amorphous B2O3-Y2O3-SiO2 (34.7 mol% B2O3 and 26.6 mol% Y2O3, balance SiO2) by r²SCAN with HSE06's shift (remark: a learned potential made the glass) -> calculated Tauc band gap 6.65 eV, refractive index at 633 nm 1.676
amorphous Sb46Ge10Se44 by r²SCAN with HSE06's shift (remark: a learned potential made the glass; this method failed a lab check: Tauc gap, between like materials) -> calculated Tauc band gap 0.786 eV
amorphous Ge16Se50Te34 by r²SCAN with HSE06's shift (remark: a learned potential made the glass; this method failed a lab check: Tauc gap, between like materials) -> calculated Tauc band gap 1.01 eV
amorphous GeO2-HfO2-PbO-SiO2 (25 mol% HfO2, 20 mol% PbO and 11 mol% SiO2, balance GeO2) by r²SCAN with HSE06's shift (remark: a learned potential made the glass) -> calculated Tauc band gap 4.61 eV, refractive index at 633 nm 1.887